Computed values

rev-vdW-DF2 on r2SCAN+rVV10 geometries run on atomic selenium (one atom) on a free-standing pristine two-layer sheet of hexagonal SiO2, where it lands finished: total magnetic moment = 2 Bohr magnetons
HSE06 run on interstitial O near the interface of SiO2 on Si3N4, 5.5 Å into the amorphous SiO2 from interface 1, bonded to 2 Si at charge 0, bonded to 2 Si at charge -2 (remark: one site in one model; its depth differs with its charge) finished: total spin magnetic moment (q = -2) = 0.00 Bohr magnetons, shortest interatomic distance from the O atom to a bonded neighbour, Si, charge state -2 = 1.585 Å, atomic charge of O in the intrinsic atomic orbital basis, charge state -2 = -0.93 e
HSE06 run on interstitial H atom near the interface of Al0.25Ga0.75N strained in-plane to GaN(0001), 2.7 Å into the GaN from interface 1, the Ga face, (0001), of GaN against Al0.25Ga0.75N, bonded to 1 Ga + 1 N at charge +1, bonded to 3 Ga at charge -1 (remark: one site in one model) finished: total spin magnetic moment (q = +1) = 0.00 Bohr magnetons, shortest interatomic distance from the H atom to a bonded neighbour, N, charge state +1 = 1.005 Å, atomic charge of H in the intrinsic atomic orbital basis, charge state +1 = 0.24 e
HSE06 run on substitutional defect C_Cl in an unsupported BiOCl sheet one monolayer thick (remark: the same atoms are lower as another defect; such sites, shapes and spins missed their lab check) finished: net spin magnetic moment (q = +2) = 1 Bohr magnetons, shortest C–O bond length, charge state +2 = 1.33 Å, Bader (QTAIM) charge of the C atom, q = +2 = 0.86 e, net spin magnetic moment (q = +1) = 0.0 Bohr magnetons, shortest C–O bond length, charge state +1 = 1.41 Å, Bader (QTAIM) charge of the C atom, q = +1 = 0.38 e